Simulation summary

Rb2CdF2Cl2 (I4/mmm, no. 139), under 4.5 GPa pressure; AM05 (remark: without LO-TO splitting); top optical phonon: 409 cm-1
Cs2SrZnI2Br4 (I4/mmm); HSE06 (remark: without LO-TO splitting); top optical phonon: 160 cm-1
SrB2ZrS3O3 (P1, no. 1); PBE0-1/3 (remark: without LO-TO splitting); top optical phonon: 1275 cm-1
MgZn5O6 (P31m); PBEsol (remark: without LO-TO splitting); top optical phonon: 534 cm-1